DFT results

rhombohedral Al2BInP4 (R3m, #160) | BLYP | calculated gap between filled and empty levels 0.162 eV
BaSi4O9 (P-6c2), Au substituting for Si (6-fold site), 1 in 8 | PBE0 | calculated gap between filled and empty levels 3.025 eV | net spin moment of the cell 1 μB | largest spin moment on one atom 0.431 μB